When V5W5Os6 (P1) (no spin) is calculated with r2SCAN meta-GGA, the atomic volume is 14 Å³/atom.

We ran r2SCAN meta-GGA on AgF$_{6}$K$_{2}$Rh (Cc) and found that its D$_{calc}$ is 4.24 g cm⁻³, its energy relative to competing phases is 17 meV per atom and its cohesive energy (E$_{coh}$) is 3.75 eV/atom.

When Cs$_{2}$Hg$_{6}$Te$_{7}$ (P4$_{2}$nm) is calculated with r²SCAN+rVV10, the formation energy is -0.4 eV/atom.

We ran r2SCAN meta-GGA on O$_{6}$ScY$_{3}$ (R$\bar{3}$) and found that its atomic volume is 14 Å³/atom.

As measured, La2C3 (I-43d) has a band gap of 0 eV (a metal, no gap). We ran r²SCAN+rVV10 on La2C3 (I-43d) and found that its calculated E$_{g}$ is 0.0 eV.

We ran r²SCAN+U on Nd2CoPtO6 (#14) and found that its D$_{calc}$ is 8.62 g cm⁻³ and its energy relative to competing phases is -30 meV per atom.

We ran r2SCAN meta-GGA on Rb2BiF5 (Cmcm) and found that its net spin moment is 0.0 Bohr magnetons per atom.

We ran r²SCAN+rVV10 on PbBiSe2F (Pnma) and found that its atomic volume is 26 Å³/atom.

When PoSeTe (R3m) is calculated with HSE06 hybrid DFT, the calculated E$_{g}$ is 1.0 eV.

When ordered In$_{0.4}$Al$_{0.6}$P (I$\bar{4}$m2) is calculated with HSE06 hybrid DFT, the calculated E$_{g}$^dir is 2.30 eV.

We ran optB86b-vdW on ClHO$_{3}$Si$_{2}$ (P1) and found that its atomic volume is 17 Å³/atom.

We ran r²SCAN+U on MnO$_{4}$PTl (P6$_{3}$) and found that its calculated E$_{g}$^dir is 3.68 eV.

We ran r²SCAN+U on BaBiFeO$_{6}$Sr (F$\bar{4}$3m) and found that its D$_{calc}$ is 7.08 g cm⁻³.

When AgScSn (Ima2) is calculated with DFT (PBE), the net spin moment is 0.0 Bohr magnetons per atom.

We ran r²SCAN+U on LiMnO$_{7}$P$_{2}$ (C2) and found that its D$_{calc}$ is 3.35 g cm⁻³ and its energy relative to competing phases is -17 meV per atom.

We ran r2SCAN meta-GGA on AgCs$_{2}$F$_{6}$ (Cmcm) (anion: F) and found that its ΔE$_{rxn}$ for hydrolytic decomposition yielding HF is -2.27 eV per H₂O.